| Crystal | Space group | System | Theory | Remark | Distance between the W-W neighbours that the load stretches most (at 10% biaxial strain) [Å] | Distance between the W-W neighbours that the load stretches most (at 12% biaxial strain) [Å] | Distance between the W-W neighbours that the load stretches most (at 14% biaxial strain) [Å] |
|---|---|---|---|---|---|---|---|
| W | Im-3m | in biaxial tension in (110), equal strains in the plane, free along its normal | DFT-r2SCAN | past the first instability in r2SCAN | 3.017 | 3.072 | 3.127 |